Calculated properties

Calculations on SrZn2O3 (space group Immm, #71) with hybrid DFT (HSE06) yield a calculated least direct gap of 3.70 eV.